Calculated properties

Crystal, Case, Functional, Remark, Result
"silicon (111) surface, initially bare with a (2×2) adatom and rest-atom structure, with 10.4 × 10¹⁴ Cl atoms/cm² adsorbed", "reaction HCl(g) → Cl(surface) + 1/2 H2(g), 1.53 nm² cell", HSE06//r2SCAN+rVV10, "r2SCAN+rVV10 missed its lab check on metals; a rebuilt layer, which a real surface needn't reach", mean reaction energy between zero coverage and this coverage -1.34 eV
GaN(0001) with 3.8 × 10¹⁴ HF/cm² adsorbed on an initial termination of 75% Ga–NH2 and 25% Ga–NH3, "reaction HF(g) → HF(surface, split or whole), 1.05 nm² cell", rev-vdW-DF2//r2SCAN+rVV10, not checked against measurements; the polar slab has an unscreened field, mean reaction energy between zero coverage and this coverage -1.36 eV; average ΔE of reaction over the coverage range from 1.9 per nm² to the present coverage -1.28 eV